DFT results

[HISS+SOC] LiLuSTe in P3m1: CBM effective mass = 0.62 m₀
[DFT-HSE06] Mg2CdSe3 in Cc: CBM effective mass = 0.19 m₀
[DFT-PBEsol] LiAgGa2S4 in I-4: CBM effective mass = 0.22 m₀
[DFT-r2SCAN] NaYTl2Cl6 in R-3: CBM effective mass = 0.69 m₀
[DFT-PBEsol] Zn2HfSiO6 in R3: CBM effective mass = 0.36 m₀
[DFT-r2SCAN] Sr2ZnSeO6 in Fm-3m: CBM effective mass = 0.22 m₀
[DFT-r2SCAN] Mg2Hg2Se3S in Pm: CBM effective mass = 0.14 m₀
[AM05] CsTiSeS2 in P-1: CBM effective mass = 1.30 m₀
[N12] K4Cu2SbBi in Amm2: CBM effective mass = 0.20 m₀
[DFT-r2SCAN] RbKN6 in I422: CBM effective mass = 1.18 m₀
[DFT-r2SCAN] CsRbHCl in R3m: CBM effective mass = 0.52 m₀
[DFT-PBEsol] GaAl2P2Sb in Cm: CBM effective mass = 0.34 m₀
[AM05] BaSrCa2Zn2N4 in Amm2: CBM effective mass = 0.36 m₀
[DFT (LDA)] NaCu3ZrSe2S2 in Cmm2: CBM effective mass = 0.29 m₀
[DFT (LDA)] BaSbO3 in C2/m (remark: doubtful): CBM effective mass = 0.27 m₀
[BEEF-vdW] Mg4WTe3O16 in C2: CBM effective mass = 0.55 m₀
[SCAN+rVV10] Mg2Cd3S3Te2 in R3m: CBM effective mass = 0.17 m₀
[TPSS] ordered CdS0.6Te0.4 in Imm2: CBM effective mass = 0.09 m₀
[DFT-HSE06] aluminum arsenate in Cmmm: CBM effective mass = 0.33 m₀
[r²SCAN+D3(BJ)] W2Mo2S2Te5Se in Cm: CBM effective mass = 0.66 m₀
[DFT-PBEsol] InSeO3F in P-1: CBM effective mass = 0.70 m₀
[DFT-r2SCAN] Cd3AlGa2As3Se3 in Cm: CBM effective mass = 0.07 m₀
[SCAN] CsHBr2 in I4/mcm: CBM effective mass = 0.38 m₀
[r²SCAN+D3(BJ)] Ga4Ge4TeS3 in Pm: CBM effective mass = 0.16 m₀
[GLLB-SC] Ba2Mg2AsPH2 in P31m: CBM effective mass = 0.42 m₀
[DFT-r2SCAN] LaAuO in P4/nmm (remark: doubtful): CBM effective mass = 0.32 m₀
[r²SCAN+rVV10] SiBiTe3 in P-31m, nanosheet, 1 layer: CBM effective mass = 0.14 m₀
[DFT-PBEsol] Cd5S2Se2Te in Cm: CBM effective mass = 0.06 m₀
[DFT-r2SCAN] SrMg5Se2S4 in C2: CBM effective mass = 0.44 m₀
[DFT (LDA)] HfTeSe4 in P2/m: CBM effective mass = 0.16 m₀
[DFT-r2SCAN] Al4SnSiSe2 in I-4: CBM effective mass = 0.36 m₀
[r²SCAN+rVV10] Cs2CuMnI5Cl in Fmm2 (remark: doubtful): CBM effective mass = 0.43 m₀